Computed values

- ReS4W (P-6m2), P = 1 GPa: rVV10 net magnetic moment 0.08 μB per atom
- O4TiV (P-421m), -1% strain applied along the [001] axis: WC net magnetic moment 0.16 μB per atom